Calculated properties

second transition state in the aqueous cleavage of the Si-O bond of C8H24O4Si4 (SMILES C[Si]1(C)O[Si](C)(C)O[Si:1](C)(C)[O:2][Si](C)(C)O1, between its mapped atoms) by acid hydrolysis with H3O⁺, 3 further explicit waters, etchant at 1 mol/L, associative path; at this point: Si-O breaks and H transfer
functional: ωB97M-V/SMD//B3LYP-D4
Si-O Wiberg bond order (bond to the leaving group): 0.24
intrinsic atomic orbital charge on the central Si: 1.66 e
intrinsic atomic orbital charge on the leaving O: -0.84 e

TS2 of the aqueous Si(OH)₃-OSiH₃ + H2O reaction (Si–O cleavage, cluster model of SiO₂), 6 further explicit waters, in pure water, associative path; at this point: H transfer
functional: ωB97M-V/SMD//B3LYP-D4
Si-O Wiberg bond order (bond to the leaving group): 0.42
intrinsic atomic orbital charge on the central Si: 1.86 e
intrinsic atomic orbital charge on the leaving O: -0.91 e

second intermediate in the aqueous cleavage of the Si-O bond of Si(OH)2F-OSi(OH)3 (a cluster model of SiO2) by water (helped by F⁻), 3 further explicit waters, etchant at 1 mol/L, associative path; at this point: adduct
functional: ωB97M-V/SMD//B3LYP-D4
Si-O Wiberg bond order (bond to the leaving group): 0.66
intrinsic atomic orbital charge on the central Si: 1.91 e
intrinsic atomic orbital charge on the leaving O: -1.03 e

third intermediate in the aqueous cleavage of the Si-O bond of Si(NHSiH3)(OSiH3)(OH)-OSiH3 (a cluster model of silicon oxynitride) by HF, 3 further explicit waters, etchant at 1 mol/L, associative path; at this point: adduct
functional: ωB97M-V/SMD//B3LYP-D4
Si-O Wiberg bond order (bond to the leaving group): 0.39
intrinsic atomic orbital charge on the central Si: 1.87 e
intrinsic atomic orbital charge on the leaving O: -0.85 e
Si-F Wiberg bond order (new bond): 0.49

aqueous SiF2-O in the ring SiF2O(SiH2O)2, before any attack on the bond shown by the dash
functional: ωB97M-V/SMD//B3LYP-D4
Si-O Wiberg bond order (bond to the leaving group): 0.76
intrinsic atomic orbital charge on the central Si: 2.08 e
intrinsic atomic orbital charge on the leaving O: -1.02 e
HOMO energy: -11.112 eV
LUMO energy (may be a diffuse state): 0.717 eV

second transition structure along the aqueous pathway for NH₃-facilitated Si–O scission by water in SiO₂ modeled as a Si(OH)₃-OSi(OH)₃ cluster, 3 further explicit waters, etchant at 1 mol/L, associative path; at this point: Si-O breaks
functional: ωB97M-V/SMD//B3LYP-D4
Si-O Wiberg bond order (bond to the leaving group): 0.22
intrinsic atomic orbital charge on the central Si: 1.90 e
intrinsic atomic orbital charge on the leaving O: -1.06 e

the first transition state in the aqueous cleavage of the Si-O bond of Si(OH)2-O in the ring Si(OH)2O(SiH2O) (a cluster model of strained SiO2) by water, 3 further explicit waters, in pure water, associative path; at this point: Si-O forms
functional: ωB97M-V/SMD//B3LYP-D4
Si-O Wiberg bond order (bond to the leaving group): 0.63
intrinsic atomic orbital charge on the central Si: 1.91 e
intrinsic atomic orbital charge on the leaving O: -1.02 e
Si-O Wiberg bond order (forming bond): 0.11

TS2 (aqueous Si–O cleavage by HF₂⁻, Si(OH)₃-OSiH₃ cluster model of SiO₂), 1 further explicit water, etchant at 1 mol/L, associative path; at this point: Si-O breaks and H transfer
functional: ωB97M-V/SMD//B3LYP-D4
Si-O Wiberg bond order (bond to the leaving group): 0.27
intrinsic atomic orbital charge on the central Si: 1.94 e
intrinsic atomic orbital charge on the leaving O: -0.89 e

first intermediate in Si–O bond rupture by aqueous HF₂⁻ attack on a Si(OH)F₂–OSiH₃ cluster representing SiO₂, 6 further explicit waters, etchant at 1 mol/L, associative path; at this point: adduct
functional: ωB97M-V/SMD//B3LYP-D4
Si-O Wiberg bond order (bond to the leaving group): 0.65
intrinsic atomic orbital charge on the central Si: 1.99 e
intrinsic atomic orbital charge on the leaving O: -1.01 e

third intermediate in the aqueous cleavage of the Si-O bond of Si(OH)3-OH by HF with HCl, 3 further explicit waters, etchant at 1 mol/L, its parts already together, associative path; at this point: adduct
functional: ωB97M-V/SMD//B3LYP-D4
Si-O Wiberg bond order (bond to the leaving group): 0.34
intrinsic atomic orbital charge on the central Si: 1.94 e
intrinsic atomic orbital charge on the leaving O: -0.71 e
Si-F Wiberg bond order (new bond): 0.53

second intermediate in the aqueous cleavage of the Si-O bond of Si(OSiH3)2(OCH3)-OSiH3 (a cluster model of SiO2) by water (helped by H3PO4), 3 further explicit waters, etchant at 1 mol/L, associative path; at this point: adduct
functional: ωB97M-V/SMD//B3LYP-D4
Si-O Wiberg bond order (bond to the leaving group): 0.73
intrinsic atomic orbital charge on the central Si: 1.88 e
intrinsic atomic orbital charge on the leaving O: -1.00 e

third intermediate in the aqueous cleavage of the Si-O bond of Si(OH)F2-OSiH3 (a cluster model of SiO2) by F⁻, 6 further explicit waters, etchant at 1 mol/L, associative path; at this point: adduct
functional: ωB97M-V/SMD//B3LYP-D4
Si-O Wiberg bond order (bond to the leaving group): 0.48
intrinsic atomic orbital charge on the central Si: 1.91 e
intrinsic atomic orbital charge on the leaving O: -0.98 e